Sc4GeTe3(001) slab (#12); r²SCAN; surface energy γ 0.6 J/m^2
Ti3TlN (titanium thallium nitride) (#63); r²SCAN; formation energy -0.9 eV/atom
AgGaCr4S8 (silver gallium chromium sulfide) (#216); r²SCAN; calculated density 4.14 g cm⁻³; energy above the lowest-energy combination of other phases -29 meV per atom; atomization energy per atom 4.05 eV/atom
Ca2Co3O8 (P-1); r2SCAN+U; calculated density 4.43 g cm⁻³; energy above the lowest-energy combination of other phases 40 meV per atom